Within rev-vdW-DF2, the reaction Ru(tmm)(CO)3* → Ru(CH2C(CH)CH2)(CO)3* + H* on Ru(10-15) precovered with 11.8 H per nm² (1.69 nm² cell, tmm: trimethylenemethane) (remark: this method missed its lab check on clean surfaces' barriers) is found to have a saddle-point energy with respect to the gaseous reactant of -2.41 eV and a ΔETS relative to the clean surface (gas-phase reference for both) of 1.66 eV. Within HSEsol, F on O's site next to Y on Zr's site in monoclinic ZrO2 [P21/c] (in its lowest form at each charge) (remark: not checked against measurements) is found to have a V_rel (q = -1, EF = VBM) of 10.2 Å^3 and a relaxation volume for q = -1, EF at the CBM of 9.1 Å^3. Within PBEsol on rescaled r2SCAN geometries, a free-standing 1.76 nm thick (0001) film of NbSi2 [P6222] (8 atomic layers, 300 K, current along [10-10]) (remark: not checked against measurements) is found to have a width-normalised Sharvin conductance GSh/W of 9.23 G₀/nm, an area-specific ballistic conductance G_bal/A of 0.409 ×10¹⁵ S/m², a ratio of ballistic conductance per cross-sectional area to that of the bulk of 1.17 and a conductivity relative to bulk at the same constant relaxation time of 0.836. Within optB88-vdW//rev-vdW-DF2, the reaction Mo(CO)5* → Mo(CO)4* + CO* on Mo/Si-terminated tetragonal MoSi2(110) (remark: this method puts whole depositions too far uphill; a pose with a barely broken bond is lower; a ligand is bound by another atom than usual) is found to have an energy change of the surface reaction, each species adsorbed on its own of -1.26 eV.